Computed values

Pd5YGe2 in Immm was studied in GGA-PBEsol, where its density of states within about 0.2 eV of the Fermi level equals 0.426 states/eV per atom.
TaPtF6 in C2/m was studied in BEEF-vdW, where its density of states within about 0.2 eV of the Fermi level equals 0.496 states/eV per atom.
Within r²SCAN, Mo2RhNi in Pmmn (+1.5% biaxial strain in the (001) plane) is found to have a density of states within about 0.2 eV of the Fermi level of 0.661 states/eV per atom, an energy relative to the unstrained cell of 8.673 meV/atom and a mean in-plane stress, positive in tension of 6.765 GPa.
Within DFT-LDA, Co4NiRu in C2/m (in the unit cell of RuIrCo4) is found to have a density of states within about 0.2 eV of the Fermi level of 1.716 states/eV per atom, a spin polarisation near the Fermi level of -48.27 % and a largest spin moment on one atom of 1.808 μB.
Within DFT-LDA, Ga6AgCa in P4/mmm (P = 5 GPa) is found to have a density of states within about 0.2 eV of the Fermi level of 0.269 states/eV per atom.
Within GGA-PBEsol, Hg2CuTi-type CoMn2Ge (remark: doubtful) is found to have a density of states within about 0.2 eV of the Fermi level of 0.836 states/eV per atom, a mean Fermi velocity of 1.232 10⁵ m/s, a spin polarisation near the Fermi level of 97.02 %, a largest spin moment on one atom of 2.651 μB, a magnetocrystalline anisotropy (positive for an easy axis) of 0.000 meV/atom and a magnetocrystalline anisotropy per volume (positive for an easy axis) of 0.000 MJ/m³.
Within GGA-PBEsol, Y3Si2C2 in I4/mmm (in the unit cell of U3Si2C2) is found to have a density of states within about 0.2 eV of the Fermi level of 0.514 states/eV per atom.
Within GGA-PBEsol, Mo2VTiN2 in Amm2 is found to have a density of states within about 0.2 eV of the Fermi level of 0.625 states/eV per atom.
CoAl in Pnma was studied in HSE, where its density of states within about 0.2 eV of the Fermi level equals 0.438 states/eV per atom.
AgAlF6 in R-3 (-3% strain applied along the [0001] axis) was studied in GGA-PBEsol (remark: doubtful: the average over energy may be far from the value at the Fermi level itself, and can even change the other way), where its density of states within about 0.2 eV of the Fermi level equals 1.332 states/eV per atom.
In2Ni3PtZr2 in P-4m2 was studied in GGA-PBEsol, where its density of states within about 0.2 eV of the Fermi level equals 0.731 states/eV per atom.
Within GGA-PBEsol, V4Fe5Ga in P4/mmm is found to have a density of states within about 0.2 eV of the Fermi level of 1.082 states/eV per atom, a spin polarisation near the Fermi level of 59.12 %, a largest spin moment on one atom of 0.934 μB, a magnetocrystalline anisotropy (positive for an easy axis) of 0.000 meV/atom, a magnetocrystalline anisotropy per volume (positive for an easy axis) of -0.006 MJ/m³ and an orbital moment of the most magnetic element of 0.008 μB.